| Compound | Space group | Method | Remark | Result |
|---|---|---|---|---|
| tin carbide SnC | Imm2 | r²SCAN | without LO-TO splitting | highest Γ-point phonon frequency 977 cm⁻¹ |
| vacancy-ordered double perovskite Cs2TeCl6 | Fm-3m | mBEEF | - | E_f -1.56 eV atom⁻¹ |